First-principles data

compound	case	functional	remark	Si IAO charge (ground state) [e]
HfO2/SiO2 on Si(110)	Si atom (bonded to 3 O at 1.62 to 1.64 Å and 1 Si at 2.36 Å; 1.3 Å from the defect's centre; 2.3 Å into the amorphous SiO2 from the SiO2/HfO2 interface nearest the channel's upper face) at an O vacancy (charge 0; 1.6 Å into the amorphous SiO2 from the SiO2/HfO2 interface nearest the channel's upper face) in a stack	hybrid DFT (HSE06)	one small model of the interface	1.40